Computed values

Calculations on rhombohedral ZrSe2 (R3m) with r2SCAN+rVV10 yield a bulk modulus K of 36 GPa.

With PET-OMat-S (machine-learned potential), we obtain for Ta2MoWN2 (P4mm) (1 + 1 superlattice) a bulk modulus K of 309 GPa.

Calculations on tetragonal CoRhMo2 (I4/mmm) with DFT (PBEsol) yield a bulk modulus K of 288 GPa.

Calculations on trigonal ZnHg3Se2Te2 (P3m1) with DFT (PBEsol) yield a bulk modulus K of 48 GPa.

With DFT (PBEsol), we obtain for tetragonal Ga6CdLiCa2 (P-4m2) (superlattice, 1/1 stacking) a bulk modulus K of 54 GPa.

Calculations on zinc-blende GaN (F-43m) with DFT (PBEsol) yield a bulk modulus K of 188 GPa. Experiment gives GaN (hexagonal) a bulk modulus of 210 GPa (derived from measured elastic constants, Brillouin scattering).

Calculations on orthorhombic Ga2AuRe (Pmma) with PET-OMat-S (machine-learned potential) yield a bulk modulus K of 131 GPa.

With MACE-MPA-0 (machine-learned potential), we obtain for monoclinic Sn2Pd3Ni3 (P21/m) (superlattice, 2/2 stacking) a bulk modulus K of 144 GPa.